{"compound": "triclinic ZnFeSn2O6", "space_group": "P1", "method": "r²SCAN+U", "average volume per atom [A^3/atom]": 11.6}
{"compound": "orthorhombic ordered CdSe0.5S0.5", "space_group": "Pna2_1", "method": "r²SCAN+rVV10", "average volume per atom [A^3/atom]": 26.7}